{"compound": "rhombohedral KCd4P3", "space_group": "No. 166", "system": "substitutional Zn on the Cd site (3-fold site), 1 of 16 replaced", "method": "HSE06 hybrid DFT", "calculated widest gap in the density of states around E_F [eV]": 0.764, "calculated HOMO-LUMO energy gap ΔE_HL [eV]": 0.764}
{"compound": "cubic barium iron tantalate (Ba2FeTaO6)", "space_group": "No. 225", "method": "MN15", "remark": "not the ground state", "calculated widest gap in the density of states around E_F [eV]": 4.446, "calculated HOMO-LUMO energy gap ΔE_HL [eV]": 4.446, "largest atomic spin magnetic moment [Bohr magnetons]": 4.247}